Si [No. 227], ordered alloy formed by replacing 1 out of every 16 Si atoms with Sn, electrically neutral F4̄3m cell of Si₁₅Sn, shear loading along [112̄] on (111), fully relaxed apart from the imposed shear
functional: r2SCAN
true shear stress at a shear strain of 40.2%: 8.14 GPa
true shear stress at a shear strain of 42%: 7.86 GPa

RuAl [Pm-3m], under a constant hydrostatic pressure of 8 GPa, in shear on (110) along [001], other stresses relaxed, stress and strain counted from the hydrostatic state
functional: r2SCAN
remark: run without spin, though a magnetic state lies lower at the highest stress; past the first instability in r2SCAN
true shear stress at a shear strain of 21%: 21.2 GPa
true shear stress at a shear strain of 24.5%: 21.3 GPa
true shear stress at a shear strain of 28%: 20.9 GPa
true shear stress at a shear strain of 31.5%: 20.6 GPa

AlN [P63mc], wurtzite structure, under a constant hydrostatic pressure of 8 GPa, in shear on (0001) along [1-100], other stresses relaxed, stress and strain counted from the hydrostatic state
functional: r2SCAN
true shear stress at a shear strain of 1.4%: 1.77 GPa
true shear stress at a shear strain of 3.5%: 4.39 GPa
true shear stress at a shear strain of 7%: 8.54 GPa
true shear stress at a shear strain of 10.5%: 12.2 GPa
true shear stress at a shear strain of 14%: 15.3 GPa
true shear stress at a shear strain of 17.5%: 17.8 GPa

InP [F-43m], in shear on (110) along [1-10], other stresses relaxed
functional: PBEsol
true shear stress at a shear strain of 1.4%: 0.29 GPa
true shear stress at a shear strain of 3.5%: 0.73 GPa
true shear stress at a shear strain of 7%: 1.43 GPa
true shear stress at a shear strain of 10.5%: 2.09 GPa
true shear stress at a shear strain of 14%: 2.69 GPa
true shear stress at a shear strain of 17.5%: 3.21 GPa

Ge [No. 227], ordered alloy formed by replacing 1 out of every 8 Ge atoms with Si, electrically neutral P4̄3m cell of Ge₇Si, shear loading along [112̄] on (111), fully relaxed apart from the imposed shear
functional: RPBE
true shear stress at a shear strain of 1.4%: 0.55 GPa
true shear stress at a shear strain of 3.5%: 1.33 GPa
true shear stress at a shear strain of 7%: 2.49 GPa
true shear stress at a shear strain of 10.5%: 3.48 GPa
true shear stress at a shear strain of 14%: 4.25 GPa
true shear stress at a shear strain of 17.5%: 4.82 GPa

cubic TaN [No. 225], shear plane (001), shear direction [110], remaining stresses zero
functional: RPBE
remark: in r2SCAN the structure is unstable, or nearly so, even before it's strained
true shear stress at a shear strain of 35%: 21.4 GPa
true shear stress at a shear strain of 38.5%: 23.1 GPa
true shear stress at a shear strain of 40.2%: 23.1 GPa
true shear stress at a shear strain of 42%: 20.7 GPa

MgO [Fm-3m], in shear on (110) along [001], other stresses relaxed
functional: r2SCAN
remark: past the first instability in r2SCAN
true shear stress at a shear strain of 31.5%: 44.6 GPa
true shear stress at a shear strain of 33.8%: 45.2 GPa
true shear stress at a shear strain of 35%: 45.1 GPa
true shear stress at a shear strain of 36.8%: 43.8 GPa
true shear stress at a shear strain of 38.5%: 40.0 GPa

cubic SiC [No. 216], shear plane (111), shear direction [11̄0], remaining stresses zero
functional: r2SCAN
true shear stress at a shear strain of 21%: 28.5 GPa
true shear stress at a shear strain of 24.5%: 31.3 GPa
true shear stress at a shear strain of 28%: 33.4 GPa
true shear stress at a shear strain of 31.5%: 35.1 GPa
true shear stress at a shear strain of 35%: 35.7 GPa
true shear stress at a shear strain of 38.5%: 35.3 GPa

BN [F-43m], in shear on (111) along [11-2], other stresses relaxed
functional: RPBE
true shear stress at a shear strain of 1.4%: 4.60 GPa
true shear stress at a shear strain of 3.5%: 11.2 GPa
true shear stress at a shear strain of 7%: 21.4 GPa
true shear stress at a shear strain of 10.5%: 30.5 GPa
true shear stress at a shear strain of 14%: 38.5 GPa
true shear stress at a shear strain of 17.5%: 45.4 GPa

hexagonal ZrB₂ [No. 191], AlB₂ structure, sheared on the (101̄1) plane in the [1̄21̄0] direction, all other stresses zero
functional: r2SCAN
true shear stress at a shear strain of 1.4%: 3.62 GPa
true shear stress at a shear strain of 3.5%: 9.01 GPa
true shear stress at a shear strain of 7%: 17.7 GPa
true shear stress at a shear strain of 10.5%: 25.7 GPa
true shear stress at a shear strain of 14%: 32.5 GPa
true shear stress at a shear strain of 17.5%: 38.1 GPa

cubic Al [No. 225], [112̄] shear on (111) at fixed hydrostatic p = 8 GPa, other σij relaxed, σ and ε taken with respect to the unsheared state at p
functional: PBEsol
true shear stress at a shear strain of 1.4%: 0.62 GPa
true shear stress at a shear strain of 3.5%: 1.50 GPa
true shear stress at a shear strain of 7%: 2.84 GPa
true shear stress at a shear strain of 10.5%: 3.70 GPa
true shear stress at a shear strain of 14%: 4.23 GPa

cubic C [No. 227], shear plane (110), shear direction [11̄0], remaining stresses zero
functional: PBEsol
true shear stress at a shear strain of 1.4%: 6.51 GPa
true shear stress at a shear strain of 3.5%: 16.3 GPa
true shear stress at a shear strain of 7%: 32.3 GPa
true shear stress at a shear strain of 10.5%: 48.1 GPa
true shear stress at a shear strain of 14%: 63.3 GPa
true shear stress at a shear strain of 17.5%: 77.9 GPa

hexagonal Si₃N₄ [No. 176], structure type β-Si₃N₄, shear loading on (011̄0) parallel to [0001], other σij = 0
functional: r2SCAN
true shear stress at a shear strain of 1.4%: 1.54 GPa
true shear stress at a shear strain of 3.5%: 3.84 GPa
true shear stress at a shear strain of 7%: 7.58 GPa
true shear stress at a shear strain of 10.5%: 11.2 GPa
true shear stress at a shear strain of 14%: 14.5 GPa
true shear stress at a shear strain of 17.5%: 17.7 GPa

GaAs [No. 216], ordered alloy formed by replacing 1 out of every 8 Ga atoms with Be, electrically neutral F4̄3m cell of Ga₇BeAs₈, shear loading along [112̄] on (111), fully relaxed apart from the imposed shear
functional: RPBE
true shear stress at a shear strain of 1.4%: 0.39 GPa
true shear stress at a shear strain of 3.5%: 0.94 GPa
true shear stress at a shear strain of 7%: 1.81 GPa
true shear stress at a shear strain of 10.5%: 2.63 GPa
true shear stress at a shear strain of 14%: 3.34 GPa
true shear stress at a shear strain of 17.5%: 3.94 GPa

monoclinic Ga₂O₃ [No. 12], beta gallium oxide type, a longest, b shortest, beta = 104 deg, shear loading on (100) parallel to [001], all other strains free to relax
functional: r2SCAN
true shear stress at a shear strain of 21%: 16.4 GPa
true shear stress at a shear strain of 21.9%: 16.4 GPa
true shear stress at a shear strain of 22.3%: 16.2 GPa

BAs [F-43m], in shear on (111) along [11-2], other stresses relaxed
functional: r2SCAN
true shear stress at a shear strain of 42%: 21.1 GPa
true shear stress at a shear strain of 45.5%: 21.0 GPa
true shear stress at a shear strain of 49%: 21.1 GPa

cubic Ta [No. 229], shear plane (123), shear direction [111̄], remaining stresses zero
functional: PBEsol
true shear stress at a shear strain of 1.4%: 0.88 GPa
true shear stress at a shear strain of 3.5%: 2.18 GPa
true shear stress at a shear strain of 7%: 4.20 GPa
true shear stress at a shear strain of 10.5%: 5.04 GPa
true shear stress at a shear strain of 14%: 6.21 GPa
true shear stress at a shear strain of 17.5%: 8.12 GPa

Cu [Fm-3m], under a constant hydrostatic pressure of 8 GPa, in shear on (111) along [11-2], other stresses relaxed, stress and strain counted from the hydrostatic state
functional: PBEsol
true shear stress at a shear strain of 17.5%: 2.58 GPa

ZrO2 [P42/nmc], tetragonal structure, in shear on (011) along [100], other stresses relaxed
functional: PBEsol
true shear stress at a shear strain of 1.4%: 0.97 GPa
true shear stress at a shear strain of 2.4%: 1.52 GPa
true shear stress at a shear strain of 3%: 1.72 GPa
true shear stress at a shear strain of 3.5%: 1.85 GPa
true shear stress at a shear strain of 3.9%: 1.85 GPa
true shear stress at a shear strain of 4.4%: 1.70 GPa

cubic Mo [No. 229], [1̄1̄1] shear on (112) at fixed hydrostatic p = 8 GPa, other σij relaxed, σ and ε taken with respect to the unsheared state at p
functional: RPBE
true shear stress at a shear strain of 1.4%: 1.94 GPa
true shear stress at a shear strain of 3.5%: 4.79 GPa
true shear stress at a shear strain of 7%: 9.07 GPa
true shear stress at a shear strain of 10.5%: 12.8 GPa
true shear stress at a shear strain of 14%: 15.1 GPa
true shear stress at a shear strain of 17.5%: 16.1 GPa

AlAs [F-43m], in shear on (111) along [11-2], other stresses relaxed
functional: r2SCAN
true shear stress at a shear strain of 42%: 6.80 GPa
true shear stress at a shear strain of 45.5%: 6.80 GPa
true shear stress at a shear strain of 49%: 6.62 GPa

cubic Fe [No. 229], shear plane (112), shear direction [1̄1̄1], remaining stresses zero
functional: PBEsol
remark: functionals differ widely for this metal
true shear stress at a shear strain of 19%: 8.84 GPa
true shear stress at a shear strain of 21%: 8.72 GPa
true shear stress at a shear strain of 24.5%: 7.59 GPa

hexagonal ZnO [No. 186], B4 structure, fully relaxed (pure) shear in the (101̄0)[0001] system
functional: r2SCAN
true shear stress at a shear strain of 21%: 8.03 GPa
true shear stress at a shear strain of 24.5%: 9.35 GPa
true shear stress at a shear strain of 28%: 10.6 GPa

trigonal SiO₂ [No. 152], α-quartz structure, (101̄1)[1̄21̄0] shear, all other stress components relaxed
functional: RPBE
remark: the indices depend on the axes' setting, which may be turned 180° about c from the usual one; past the peak, where the crystal may have given way
true shear stress at a shear strain of 6.6%: 2.53 GPa